Simulation summary

We ran r2SCAN+rVV10 on ZrW$_3$Si$_5$ in Cm, No. 8 (remark: doubtful: it includes the strain energy of another functional's geometry) and found that its formation energy is -0.21 eV per atom.
When β-magnesium arsenide is calculated with SevenNet-l3i5 (machine-learned potential), the formation energy is -0.61 eV per atom. In the lab, Mg3As2 (phase not stated) shows a formation enthalpy of -440 kJ/mol (298 K, Knudsen effusion mass spectrometry).
When AlGa$_2$N$_3$ in Cm, No. 8 is calculated with PBE+D3(BJ) (remark: doubtful: it includes the strain energy of another functional's geometry), the formation energy is -0.85 eV per atom.
We ran DFT-PBEsol on Tl$_3$Ru in P4$_2$/mnm, No. 136 and found that its formation energy is 0.16 eV per atom.
We ran SevenNet-0 (machine-learned potential) on GaAl in Cm and found that its formation energy is 0.03 eV per atom.
When Zn$_3$HgS$_3$Se in P3m1, No. 156 is calculated with DFT-PBEsol, the formation energy is -0.61 eV per atom.
When RuZrSr$_2$O$_6$ in I4/m, No. 87 is calculated with DFT-PBEsol, the formation energy is -2.65 eV per atom.
We ran DFT-PBE on ZrTiGe$_2$O$_8$ in I$\bar{4}$m2, No. 119 (remark: doubtful: it includes the strain energy of another functional's geometry) and found that its formation energy is -2.30 eV per atom.
When Pt3Bi2 in P-3m1 is calculated with PET-OMAD-S (machine-learned potential), the formation energy is -0.13 eV per atom.
When Ag$_2$Li in P$\bar{3}$m1, No. 164 is calculated with PBE+D3(BJ), the formation energy is -0.13 eV per atom.
We ran DFT-PBE on CuInSe2 in Amm2 and found that its formation energy is -0.39 eV per atom. Measurements on CuInSe2 (I-42d) find a formation enthalpy of -200 kJ/mol.
We ran rSCAN on SnFe$_4$Ti$_2$C in P4/mmm, No. 123 (remark: doubtful: it includes the strain energy of another functional's geometry) and found that its formation energy is 0.45 eV per atom.